strontium scandium oxide Sr26ScO27 (Fm-3m, No. 225)
functional: DFT-r2SCAN
shear modulus: 60 GPa
Young's modulus: 149 GPa

Pt17GeO36 (P-3m1)
functional: optB86b-vdW
net moment: 0.00 μB/atom

Sc16Co24NiIr7 (C2/m)
functional: DFT-r2SCAN
net moment: 0.00 μB/atom

Mg2GeSiN4 (Pmn21), Ru on Si's site
functional: r2SCAN, against HSE06's band edges
defect's donor level, below the conduction-band bottom: 1.82 eV
defect's acceptor level, above the valence-band top: 3.44 eV
defect's deepest level, from the nearer band edge: 1.82 eV

(110)-oriented chalcopyrite ZnSiSb2 surface
functional: DFT-r2SCAN
remark: on (110), O nearest to Si, H to Sb
barrier to splitting gaseous H2O in r2SCAN: 0.10 eV
barrier to splitting adsorbed H2O in r2SCAN: 0.78 eV
transition-state energy for splitting H2O in r2SCAN: 0.098 eV

ZnSnSbP (Cc, No. 9)
functional: r2SCAN+rVV10
energy of the cheapest swap of two unlike atoms: 0.61 eV

zirconium sulfide Zr2S (Pnnm, No. 58)
functional: DFT-r2SCAN
net moment: 0.00 μB/atom

(113)-oriented intermetallic Lu2IrGa8 surface (P4/mmm, No. 123)
functional: RPBE
adsorption energy of N by RPBE: -0.30 eV

hafnium fluoride Hf16F (P-3m1, No. 164), spin-restricted
functional: DFT-r2SCAN
density: 13.12 g/cm³
cohesive energy: 6.27 eV/atom
states at Fermi level: 0.70 per eV per atom

Mn4Fe3Al (Cm), (10-2) surface
functional: DFT-r2SCAN
surface energy: 1.89 J/m2

scandium rhodium germanide Sc5Rh4Ge10 (P4/mbm, No. 127)
functional: DFT-r2SCAN
density: 6.77 g/cm³
energy above competing phases: 21 meV/atom
cohesive energy: 4.99 eV/atom
states at Fermi level: 0.39 per eV per atom

europium vanadium oxide Eu2VO4 (I4/mmm, No. 139)
functional: DFT-r2SCAN
shear modulus: 83 GPa
Young's modulus: 212 GPa